Simulation summary

Task: estimate the r2SCAN+rVV10 result for OsAl<sub>2</sub> (001) [I4/mmm].
Answer: surface energy σ 2.35 J/m^2

Q: What does r2SCAN+rVV10 give for HgZnBeTe<sub>3</sub> (010) [Pmn2<sub>1</sub>]?
A: The surface energy σ is 0.30 J/m^2.